With PBE+U, we obtain for FNTi [F-43m, no. 216] a lowest optical-branch frequency at the BZ center (negative for an imaginary mode) of 242.9 cm^-1. With SevenNet-l3i5 (machine-learned potential), we obtain for Co4HfMo [F-43m, no. 216] a lowest optical-branch frequency at the BZ center (negative for an imaginary mode) of 71.38 cm^-1. With PET-OMat-S (machine-learned potential), we obtain for Cd4MgS4Se [R3m, no. 160] a lowest optical-branch frequency at the BZ center (negative for an imaginary mode) of 29.38 cm^-1. Calculations on Nd2Li3Ag [R-3m] with MACE-MPA-0 (machine-learned potential) yield a lowest optical-branch frequency at the BZ center (negative for an imaginary mode) of 48.03 cm^-1. With DFT (PBEsol), we obtain for A-type La2O3 (-3% biaxial strain parallel to (0001)) a lowest optical-branch frequency at the BZ center (negative for an imaginary mode) of 103.2 cm^-1, an average high-frequency dielectric constant of 4.851, a long-wavelength index of refraction (isotropic average) of 2.203 and a birefringence n∥ − n⊥ relative to the optic axis of -0.049. As measured, unstrained La2O3 (P-3m1) has an electronic permittivity of 4 (from refractive index squared) and a refractive index of 2.03 (at 589 nm). With PBE+D3(BJ), we obtain for CuSe [P4/nmm] (+2.4% biaxial strain in the (001) plane, other dimensions held) a lowest optical-branch frequency at the BZ center (negative for an imaginary mode) of 98.19 cm^-1. Calculations on zinc-blende CdTe [F-43m] (+1% biaxial strain in the (111) plane) with DFT (PBE) yield a lowest optical-branch frequency at the BZ center (negative for an imaginary mode) of 127.3 cm^-1. With DFT-LDA, we obtain for cubic O3SrTi [Pm-3m, no. 221] (remark: doubtful) a lowest optical-branch frequency at the BZ center (negative for an imaginary mode) of 64.98 cm^-1. Calculations on NbP2Ta [Imm2, no. 44] with SevenNet-0+D3(BJ) (machine-learned potential) yield a lowest optical-branch frequency at the BZ center (negative for an imaginary mode) of 119.4 cm^-1. Calculations on PbSi3 [R3m, no. 160] (lattice parameters set to SnSi3 values) with SevenNet-0 (machine-learned potential) yield a lowest optical-branch frequency at the BZ center (negative for an imaginary mode) of 46.14 cm^-1. Calculations on antifluorite Na2S (-0.8% biaxial strain parallel to (001)) with DFT (PBE) yield a lowest optical-branch frequency at the BZ center (negative for an imaginary mode) of 183.7 cm^-1. Calculations on Ag2Si2Sr [I4/mmm, no. 139] (biaxially strained by +3% in the (001) plane, cell otherwise fixed) with PET-MAD-S 1.6 (machine-learned potential) yield a lowest optical-branch frequency at the BZ center (negative for an imaginary mode) of 73.87 cm^-1. With DFT (PBEsol), we obtain for antifluorite Rb2Se [Fm-3m] a lowest optical-branch frequency at the BZ center (negative for an imaginary mode) of 77.88 cm^-1. With PET-MAD-S 1.6+D3(BJ) (machine-learned potential), we obtain for tetradymite-type Sb2SeTe2 [R-3m, no. 166] (uniaxial strain ε = +1.5% along [11-20]) a lowest optical-branch frequency at the BZ center (negative for an imaginary mode) of 42.41 cm^-1. Calculations on RbBe2BO3F2 [R32] with DFT (PBE) yield a lowest optical-branch frequency at the BZ center (negative for an imaginary mode) of 72.46 cm^-1, an average high-frequency dielectric constant of 2.187, a long-wavelength index of refraction (isotropic average) of 1.479 and a birefringence n∥ − n⊥ relative to the optic axis of -0.081. In the lab, RbBe2BO3F2 (R32) shows a size of the birefringence of 0.0751 (single crystal, at 546 nm). With SevenNet-0 (machine-learned potential), we obtain for As2In3Sb [Cm, no. 8] a lowest optical-branch frequency at the BZ center (negative for an imaginary mode) of 37.88 cm^-1. Calculations on O5Ta2 [Cmmm, no. 65] (uniaxial strain ε = +2% along [010]) with DFT-LDA yield a lowest optical-branch frequency at the BZ center (negative for an imaginary mode) of 34.30 cm^-1. With MACE-MPA-0 (machine-learned potential), we obtain for AgHf2 [I4/mmm, no. 139] (external pressure of 1.5 GPa) a lowest optical-branch frequency at the BZ center (negative for an imaginary mode) of 108.5 cm^-1. With MACE-MPA-0 (machine-learned potential), we obtain for GeLa2O7Si [Cm, no. 8] a lowest optical-branch frequency at the BZ center (negative for an imaginary mode) of 56.68 cm^-1. With DFT (PBEsol), we obtain for Li3SrGaTe4 [P-43m] a lowest optical-branch frequency at the BZ center (negative for an imaginary mode) of 41.34 cm^-1. Calculations on γ-InSe [R3m, no. 160] with PBE+D3(BJ) yield a lowest optical-branch frequency at the BZ center (negative for an imaginary mode) of 39.30 cm^-1. With SevenNet-l3i5 (machine-learned potential), we obtain for BiKO2 [P4mm, no. 99] (remark: doubtful: it relaxed to a cell whose proportions differ from the given one's by over 8%) a lowest optical-branch frequency at the BZ center (negative for an imaginary mode) of 131.9 cm^-1. With MACE-MPA-0 (machine-learned potential), we obtain for Al2Co [P-3m1, no. 164] (external pressure of 8 GPa) a lowest optical-branch frequency at the BZ center (negative for an imaginary mode) of 185.1 cm^-1. With DFT-LDA, we obtain for a two-dimensional (2D) nanosheet of CuO2Sn a lowest optical-branch frequency at the BZ center (negative for an imaginary mode) of 164.1 cm^-1. With DFT-LDA, we obtain for AsGa4PSb2 [I-4, no. 82] (lattice parameters set to In4PAsSb2 values) a lowest optical-branch frequency at the BZ center (negative for an imaginary mode) of 73.38 cm^-1. Calculations on double perovskite Ba2NbO6Y with DFT (PBE) yield a lowest optical-branch frequency at the BZ center (negative for an imaginary mode) of -87.73 cm^-1, an average high-frequency dielectric constant of 4.801, a long-wavelength index of refraction (isotropic average) of 2.191 and a birefringence n∥ − n⊥ relative to the optic axis of 0.000. Calculations on hexagonal close-packed Mg with DFT-LDA yield a lowest optical-branch frequency at the BZ center (negative for an imaginary mode) of 132.9 cm^-1. With DFT (PBEsol), we obtain for NaAgCl2 [P4/mmm] (+1.6% biaxial strain in the (110) plane) a lowest optical-branch frequency at the BZ center (negative for an imaginary mode) of 48.66 cm^-1, an average high-frequency dielectric constant of 3.956 and a long-wavelength index of refraction (isotropic average) of 1.989. Calculations on AsGaInP [R3m, no. 160] (uniaxial [0001] strain of +1.5%, laterally clamped) with GFN1-xTB (tight binding) yield a lowest optical-branch frequency at the BZ center (negative for an imaginary mode) of 38.75 cm^-1. With PET-OMat-S (machine-learned potential), we obtain for Mo3W4 [Fmmm, no. 69] a lowest optical-branch frequency at the BZ center (negative for an imaginary mode) of 58.14 cm^-1. With DFT (PBEsol), we obtain for PtSbSr [P-6m2, no. 187] a lowest optical-branch frequency at the BZ center (negative for an imaginary mode) of 74.72 cm^-1. With DFT (PBE), we obtain for C2ILu3 [P-3m1, no. 164] a lowest optical-branch frequency at the BZ center (negative for an imaginary mode) of 24.56 cm^-1.